Simulation summary

When the (100) surface plane of tetragonal ordered K0.2Na0.8I (I4/mmm) (9.3-Å-thick slab) is calculated with PET-MAD-S 1.6+D3(BJ) (machine-learned potential), the surface energy γ is 0.3 J/m^2.
We ran HSE06 on tetragonal Sc2Ag2Cr3WO16 (P-4m2) and found that its excess enthalpy over a mechanical mixture of I-4m2 ScAgCr2O8 and I-4m2 ScAgW2O8 is -21.46 meV per atom.
When the (100) surface of GdCuS2 (P21/c) (12.5 Å film) is calculated with HSE12s, the maximum local spin moment is 7.039 μ_B.
We ran r²SCAN+SOC on the (0001) surface plane of rhombohedral Pd3AuSb8 (R-3) (7.5-Å-thick slab) and found that its workfunction is 4.7 eV.